According to r2SCAN, TiTaCo2Al2Ni2 [Cm] has a density of states within about 0.4 eV of the Fermi energy of 0.617 states/eV per atom.
According to HISS, a neutral Al vacancy in a sheet of CoAlCl<sub>6</sub> (simulation box of 32 atoms) (remark: doubtful: the cells may be in different spin or electronic states, so their differences needn't come from the stated change) has a calculated widest DOS gap near the Fermi level E<sub>F</sub> of 1.221 eV, a total magnetization of the cell of 7 μB and a maximum local spin moment of 3.111 μB.
According to r2SCAN, KCuBi<sub>2</sub>S<sub>4</sub> [P2<sub>1</sub>] has a calculated widest DOS gap near the Fermi level E<sub>F</sub> of 0.865 eV and a calculated gap between the highest occupied and lowest unoccupied levels of 0.865 eV.
According to r2SCAN, Ni on the In site in chalcopyrite copper indium telluride (1 out of 8) (remark: doubtful: the moment doesn't fit the electron count, so bands are partly filled on this k-mesh) has a total magnetization of the cell of 1.289 μB and a maximum local spin moment of 0.874 μB.
At the r2SCAN level, LuCuIn(10-10) surface [P-62m] (18.9-Å-thick slab) shows a surface energy of 1.55 J m-2.
At the PBEsol level, Hf2Zr2C3 [P-1] (remark: doubtful: it relaxed to a cell whose proportions differ from the given one's by over 8%; without LO-TO splitting) shows a highest-frequency Γ mode without LO–TO splitting of 637 cm-1.
At the r2SCAN level, Ta2RuPt [C2/m] shows a length of lattice vector a of 9.310 angstrom, a b-axis length of 5.710 angstrom, a cell length c of 4.838 angstrom, a theoretical density of 17.01 g/cm³, a mean distance to the closest neighbouring atom of 2.712 angstrom and a β angle of the conventional unit cell of 92.33 °.
At the r2SCAN+SOC level, Pd on the Ir site in ZrIr<sub>2</sub>Zn [Fm-3m] (1 out of 16) shows a density of states within about 0.4 eV of the Fermi energy of 0.279 states/eV per atom.
At the PBEsol level, Sc<sub>2</sub>Co<sub>3</sub>Si(10-10) surface [P6<sub>3</sub>/mmc] (12.9-Å-thick slab) shows a density of states within about 0.2 eV of the Fermi energy of 1.006 states/eV per atom.
At the HSE06 level, Zr<sub>4</sub>Zn<sub>2</sub>In<sub>5</sub> [P2/m] shows a density of states within about 0.4 eV of the Fermi energy of 0.292 states/eV per atom, a Hill shear modulus of 62.69 GPa, a Hill-averaged Young's modulus of 154.8 GPa and a VRH Poisson's ratio of 0.235.
At the r2SCAN level, TiV<sub>2</sub>C<sub>2</sub>(11-20) surface [R-3m] (7.3-Å-thick slab) shows a mean distance to the closest neighbouring atom of 1.965 angstrom, a distance between the top and bottom atomic planes of the slab of 5.916 angstrom and a shortest interatomic distance d<sub>min</sub> of 1.882 angstrom.
According to r2SCAN, the (100) surface of Fe3Pt2Ni [C2/m] (12.8 Å film) has a calculated VBM–CBM gap of 0.00 eV.
According to PET-OMat-S (machine-learned potential), the (010) surface of RbSnCl3 [Amm2] (19.0 Å film) (remark: doubtful: the cells may differ in a second way, such as a distortion that only some of them made, so their differences needn't come from the stated change) has a surface energy of 0.04 J m-2.
According to r2SCAN-L, Hf substituting for Sc (site 1 of 3) in MgSc3Pt2 [Pmc21] (1 in 12) (remark: doubtful: it includes the strain energy of another functional's geometry) has a substitution energy E<sub>sub</sub> of 0.39 eV.
At the LDA level, Fe<sub>8</sub>Si [I4/mmm] shows a density of states within about 0.2 eV of the Fermi energy of 1.463 states/eV per atom and a maximum local spin moment of 0.001 μB.
According to PBEsol, the (100) surface of Ti5IrGa2 [I4/mmm] (9.0 Å film) has an E<sub>vac</sub> − E<sub>F</sub> of 4.61 eV.
At the r2SCAN level, Mg<sub>2</sub>Pb<sub>2</sub>SnS<sub>5</sub> [R-3m] (remark: doubtful: it includes the strain energy of another functional's geometry) shows a formation energy of -0.95 eV per atom.
According to PET-MAD-S 1.6 (machine-learned potential), the neutral H interstitial in CsPd<sub>2</sub>F<sub>5</sub> [C2/c] (32-atom cell, chemical potentials of the pure elements) has an E<sub>f</sub> of -0.87 eV.
According to r2SCAN+rVV10, Sc on the Nb site in NbRh [P4/mmm] (1 out of 16) (remark: doubtful) has a substitution energy E<sub>sub</sub> of -0.54 eV.
According to HSE06, Sr<sub>2</sub>Ir<sub>2</sub>CuSi<sub>3</sub> [Amm2] has a density of states within about 0.4 eV of the Fermi energy of 0.311 states/eV per atom.
At the r2SCAN+SOC level, Li<sub>3</sub>Ag<sub>2</sub>Cu [Amm2] (remark: doubtful: it includes the strain energy of another functional's geometry) shows an enthalpy of mixing ΔH<sub>mix</sub> from the Amm2 end members Ag<sub>5</sub>Cu and Li<sub>5</sub>Cu of -122.7 meV per atom.
In experiments on HFeO2 (α (goethite), Pnma), the ordered moment is 4 μB (for Fe). At the HISS level, HFeO2 [P1] shows a calculated widest DOS gap near the Fermi level E<sub>F</sub> of 4.380 eV, a calculated gap between the highest occupied and lowest unoccupied levels of 4.380 eV and a maximum local spin moment of 4.192 μB.
According to HSE06, Pt<sub>2</sub>GeSi<sub>2</sub>(010) surface [P2<sub>1</sub>/m] (7.2-Å-thick slab) has an E<sub>vac</sub> − E<sub>F</sub> of 4.66 eV.
According to MS-B86bl, Sc<sub>4</sub>Co<sub>2</sub>Au(0001) surface [R-3m] (21.3-Å-thick slab) (remark: doubtful: it includes the strain energy of another functional's geometry) has a surface energy of 1.15 J m-2.
According to PET-OMat-S (machine-learned potential), Mn<sub>3</sub>Fe<sub>5</sub> [R-3m] (remark: not the ground state) has a C44 of 63.49 GPa, a VRH Poisson's ratio of -0.167, a longitudinal sound speed in the polycrystalline material of 3.699 km s⁻¹, a polycrystalline transverse sound velocity of 2.797 km s⁻¹ and a θ<sub>D</sub> from the mean sound velocity of 403.3 K.
At the MGGAC level, S on the Te site in CrPd<sub>5</sub>Te [P4/mmm] (1 out of 4) (remark: not the ground state) shows a density of states within about 0.4 eV of the Fermi energy of 0.704 states/eV per atom, a spin polarization near E<sub>F</sub> of 56.18 %, a total magnetization of the cell of 15.69 μB and a maximum local spin moment of 3.692 μB.
At the PET-OMat-S (machine-learned potential) level, TiPt<sub>2</sub>Al(110) surface [P4/mmm] (4.0-Å-thick slab) shows a surface energy of 1.70 J m-2.
At the SOGGA level, LiSbO<sub>2</sub> [P2<sub>1</sub>/m] shows a formation energy of -1.60 eV per atom.
At the PBEsol level, Pt on the Ni site in ε-nickel nitride (1 out of 18) shows a substitution energy E<sub>sub</sub> of 1.00 eV.
At the OFR2 level, ZrMoO<sub>4</sub> [Cmmm] shows a density of states within about 0.4 eV of the Fermi energy of 0.316 states/eV per atom, a spin polarization near E<sub>F</sub> of 97.28 % and a maximum local spin moment of 1.709 μB.
According to HISS, V substituting for Sc (next to 2 C and 1 N) in Sc4CNSe2 [P2/m] (1 in 16) has a density of states within about 0.4 eV of the Fermi energy of 0.201 states/eV per atom, a spin polarization near E<sub>F</sub> of -10.20 %, a total magnetization of the cell of 2.241 μB and a maximum local spin moment of 2.333 μB.
At the HSE06 level, a neutral In vacancy in Y6In2CO [Fm-3m] (30-atom cell) shows a density of states within about 0.4 eV of the Fermi energy of 0.563 states/eV per atom.